Q: What does r2SCAN meta-GGA give for HfTa3Fe8 (R3m)?
A: The local magnetic moment on Hf is -0.42 μ_B.

Task: estimate the r2SCAN meta-GGA result for tetragonal TaNiRhCu (I-4m2).
Answer: shear modulus of elasticity 86.6 GPa, modulus of elasticity in tension 232 GPa, Poisson coefficient 0.34, calculated density 12.7 g/cc, K 237 GPa and elastic anisotropy (universal index) 1.3

Q: What does r2SCAN meta-GGA give for orthorhombic LaAcMgO4 (Cmcm)?
A: The electron effective mass m* is 0.55 m₀.

Task: estimate the HSE06 hybrid DFT result for monoclinic Nb2(PO4)3 (C2/c).
Answer: largest magnitude of the magnetisation integrated over one Nb-centred atomic sphere 0.25 μ_B